- SnZnSi₂O₇ (C2/c), neutral Snᵢ, 44-atom cell: HSE06 hybrid DFT calculated widest gap near the Fermi level 2.586 eV, calculated gap between filled and empty levels 2.586 eV
- calcium tungstate (P2/c), Mg_Ca, 1 in 4: HSE06 hybrid DFT calculated widest gap near the Fermi level 5.016 eV, calculated gap between filled and empty levels 5.016 eV